Calculated properties

r²SCAN, with independent particles predicts that Ta₂B (space group P4₂/mnm) has an extinction coefficient k of the film at 365 nm of 2.40 and a film RI at 365 nm of 3.00.
r²SCAN, with independent particles gives Y₂Al₃Ge (space group R3̄m) an extinction coefficient k of the film at 365 nm of 3.26 and a film RI at 365 nm of 2.60.
r²SCAN, with independent particles predicts that InSn3As (space group Imm2) has an extinction coefficient k of the film at 365 nm of 2.64 and a film RI at 365 nm of 3.61.
r²SCAN, with independent particles gives Ta2Os3IrZn2 (space group Pn-3m) an extinction coefficient k of the film at 365 nm of 3.60 and a film RI at 365 nm of 4.46.
r²SCAN+rVV10 with the gap of HSE06, with independent particles gives HgCdAs₂P₂ (space group C222) an extinction coefficient k of the film at 365 nm of 2.61 and a film RI at 365 nm of 3.75.
r²SCAN+U with the gap of HSE06, with independent particles gives NiPdRh₂O₆ (space group R3) an extinction coefficient k of the film at 365 nm of 1.80 and a film RI at 365 nm of 3.19.
r²SCAN with the gap of HSE06, with independent particles gives Zr2Ru3Sb2 (space group R3m) an extinction coefficient k of the film at 365 nm of 2.73 and a film RI at 365 nm of 4.01.
r²SCAN with the gap of HSE06, with independent particles gives Sc3TiRh4AsTe3 (space group P-42m) an extinction coefficient k of the film at 365 nm of 2.45 and a film RI at 365 nm of 3.77.
r²SCAN, with independent particles gives ThB₁₂ (space group Fm3̄m) an extinction coefficient k of the film at 365 nm of 1.77 and a film RI at 365 nm of 2.53.
r²SCAN, with independent particles predicts that ErRu₂Si₂ (space group I4/mmm) has an extinction coefficient k of the film at 365 nm of 1.85 and a film RI at 365 nm of 2.47.
r²SCAN with the gap of HSE06, with independent particles gives skutterudite Co2Ge3Te3 (space group R-3) an extinction coefficient k of the film at 365 nm of 3.37 and a film RI at 365 nm of 3.78.
r²SCAN with the gap of HSE06, with independent particles gives SrGa2As2 (space group P63/mmc) an extinction coefficient k of the film at 365 nm of 2.17 and a film RI at 365 nm of 4.34.
r²SCAN with the gap of HSE06, with independent particles predicts that Hf₂Pt₂InSb (space group I4̄2d) has an extinction coefficient k of the film at 365 nm of 2.87 and a film RI at 365 nm of 3.83.
r²SCAN, with independent particles predicts that CuTaSe₂ (space group P6₃mc) has an extinction coefficient k of the film at 365 nm of 1.52 and a film RI at 365 nm of 3.47.
r²SCAN, with independent particles gives Ti20Ge9Sb3 (space group Pm) an extinction coefficient k of the film at 365 nm of 1.92 and a film RI at 365 nm of 2.78.
r²SCAN with the gap of HSE06, with independent particles gives LiIn3AlGeSb3 (space group Cm) an extinction coefficient k of the film at 365 nm of 2.38 and a film RI at 365 nm of 4.11.
r²SCAN+rVV10 with the gap of HSE06, with independent particles predicts that LiInGaGeAs (space group R3m) has an extinction coefficient k of the film at 365 nm of 2.24 and a film RI at 365 nm of 3.91.
r²SCAN+U, with independent particles predicts that NiPt₃O₄ (space group Cmmm) has an extinction coefficient k of the film at 365 nm of 1.21 and a film RI at 365 nm of 2.93.
r²SCAN, with independent particles predicts that Dy₄PbSb₃ (space group Pm3̄m) has an extinction coefficient k of the film at 365 nm of 1.90 and a film RI at 365 nm of 2.86.
r²SCAN with the gap of HSE06, with independent particles gives Li₂Zn₂Mo₂O₉ (space group P3̄c1) an extinction coefficient k of the film at 365 nm of 0.00 and a film RI at 365 nm of 2.61.
r²SCAN, with independent particles gives ThCr2Si2-type BaRu2As2 (space group I4/mmm) an extinction coefficient k of the film at 365 nm of 1.61 and a film RI at 365 nm of 2.12.
r²SCAN+U, with independent particles gives RhVO4 (space group P2/c) an extinction coefficient k of the film at 365 nm of 1.46 and a film RI at 365 nm of 2.75.
r²SCAN with the gap of HSE06, with independent particles predicts that DyBiSbAsSe₆ (space group P2₁/m) has an extinction coefficient k of the film at 365 nm of 2.45 and a film RI at 365 nm of 3.98.
r²SCAN+U with the gap of HSE06, with independent particles predicts that Zr₄TiO₅ (space group P31m) has an extinction coefficient k of the film at 365 nm of 2.76 and a film RI at 365 nm of 2.26.
r²SCAN, with independent particles predicts that Sc₂O (space group P4₂/mnm) has an extinction coefficient k of the film at 365 nm of 1.51 and a film RI at 365 nm of 2.39.
r²SCAN, with independent particles predicts that Sc₄MgHfOs₄ (space group P4/mmm) has an extinction coefficient k of the film at 365 nm of 2.66 and a film RI at 365 nm of 3.20.
r²SCAN, with independent particles gives Sc₃InO₂ (space group Pmmn) an extinction coefficient k of the film at 365 nm of 2.10 and a film RI at 365 nm of 1.65.
r²SCAN, with independent particles predicts that TaRe₂B (space group I4̄) has an extinction coefficient k of the film at 365 nm of 2.89 and a film RI at 365 nm of 3.34.
r²SCAN, with independent particles predicts that Ba₄Cu₃Si₂₀ (space group Pm3̄n) has an extinction coefficient k of the film at 365 nm of 3.02 and a film RI at 365 nm of 3.75.
r²SCAN, with independent particles gives BaMg₃Ag₂ (space group P6/mmm) an extinction coefficient k of the film at 365 nm of 2.32 and a film RI at 365 nm of 0.87.
r²SCAN+rVV10 with the gap of HSE06, with independent particles predicts that CaPb4Se5 (space group I4/m) has an extinction coefficient k of the film at 365 nm of 3.49 and a film RI at 365 nm of 3.96.
r²SCAN, with independent particles predicts that Re3H (space group P-3m1) has an extinction coefficient k of the film at 365 nm of 3.49 and a film RI at 365 nm of 4.21.